Computed values

crystal, system, functional, remark, result
AlN(0001) with 0.75 ML OH and 0.25 ML H₂O on the top-layer Al atoms, "band of the O-H stretch of OH bonded to Al (one mode per cell), 1.0 nm² cell", r2SCAN+rVV10, the slab has an unscreened polarization field; noisy force constants, harmonic vibrational frequency 3796 cm^-1; Morse-estimated fundamental ν01 3609 cm^-1; harmonic wavenumber after deuteration (H → D) 2764 cm^-1
single Ti adatom at an A step (with a square microfacet) of Pd(111), -, transition-state theory on RPBE with PBEsol's prefactor, "the same calculation in r2SCAN+rVV10 missed its lab check on barriers; the adatom is metastable, as it's lower once it enters or rearranges the surface; the program warned about an electronic state; the slab's magnetism may be an artefact", single-path hop rate of a step-attached adatom along the step foot at 25 °C 120 s⁻¹; single-path hop rate of a step-attached adatom along the step foot at 100 °C 17000 s⁻¹; single-path hop rate of a step-attached adatom along the step foot at 250 °C 4.5e+06 s⁻¹; single-path hop rate of a step-attached adatom along the step foot at 400 °C 1e+08 s⁻¹
amorphous InGaZnO_x (In/Ga/Zn molar ratio 1/2/1), "In atom (bonded to 5 O; 3.27 Å from the defect) at an O vacancy holding one H (charge +1; as H on metal; the missing O was bonded to 1 In and 2 Ga; nearest metals Ga at 1.8 Å, In at 2.3 Å, Zn at 2.8 Å, Zn at 2.8 Å and Zn at 3.1 Å)", DFT-r2SCAN, "such values missed their lab check, which had only other elements; a learned potential made the glass", ¹¹⁵In C_Q -277 MHz; electric field gradient asymmetry parameter 0.86
amorphous InGaZnO_x (In/Ga/Zn molar ratio 3/2/1), "O atom (neighbours In at 2.18 Å (which has 5 O), In at 2.26 Å (6 O), In at 2.28 Å (6 O), In at 2.32 Å (5 O); 2.53 Å from the defect) at an O vacancy (charge +2; the missing O was bonded to 4 In; nearest metals In at 2.3 Å, In at 2.4 Å, In at 2.6 Å, In at 2.7 Å and Ga at 3.3 Å), 1 eV broadening, energy scale calibrated to ZnO's measured peak", r2SCAN with half a core hole, not checked against measurements; a learned potential made the glass; the structure isn't a minimum in HSE06, X-ray absorption cross-section σ at O K-edge peak 1 of 3 1.06 Mb; O K-edge absorption cross section at the 2nd of 3 peaks 0.68 Mb; σ_abs at the 3rd of 3 O K-edge peaks 0.94 Mb